Simulation summary

According to r2SCAN, the Ru_Cu + C_i defect complex in cubic Cu (Fm-3m) (separated by 1.84 Å, 4 host atoms adjacent to both, 5 Cu around C, 108-site supercell) has a minimum C-Cu distance of 1.92 Å.